First-principles data

[G0W0@ωB97X-D3(BJ)//ωB97X-D3(BJ)] gaseous La(allyl)3, name: tris(allyl)lanthanum (remark: not checked against measurements): IE of occupied level 1, numbered from the top with degenerate levels merged = 7.3 eV, IE of occupied level 2, numbered from the top with degenerate levels merged = 7.6 eV, IE of occupied level 3, numbered from the top with degenerate levels merged = 10.7 eV, IE of occupied level 4, numbered from the top with degenerate levels merged = 11.4 eV, IE of occupied level 5, numbered from the top with degenerate levels merged = 12.7 eV, IE of occupied level 6, numbered from the top with degenerate levels merged = 13.1 eV